Simulation summary

HSE06 predicts that FrFePO4·6H2O [Imm2, #44] has a computed bandgap of 3.58 eV.
HSE06 gives Cs4La3USe8 (cesium lanthanum uranium selenide) [R-3m, #166] a computed bandgap of 1.25 eV.
HSE06 gives C13H14BrNO [P21] a computed bandgap of 4.33 eV.
r2SCAN predicts that Ca2PdH6 (calcium palladium hydride) [I4/mmm, #139] has a computed bandgap of 0.00 eV.
HSE06 predicts that Co2O24P6V3W [P1, #1] has a computed bandgap of 2.14 eV.
HSE06 predicts that LiO4SiTm [Pnma, #62] (remark: 4f levels left out) has a computed bandgap of 6.68 eV.
HSE06 predicts that C4H2CdN2O2 [C2/c] has a computed bandgap of 3.12 eV.
HSE06 gives Y2SnTe (yttrium tin telluride) [P4/mmm, #123] a computed bandgap of 0.00 eV.
HSE06 gives Ca2FeGaO5 (calcium iron gallium oxide) [Pnma, #62] a computed bandgap of 3.28 eV.
HSE06 predicts that C22H28MnN4O6 [P-1, #2] has a computed bandgap of 3.77 eV.
HSE06 predicts that Bi3CaO13P3 [P21/m, #11] has a computed bandgap of 3.23 eV.
HSE06 predicts that LaAlSe2 (lanthanum aluminum selenide) [Pm, #6] has a computed bandgap of 0.63 eV.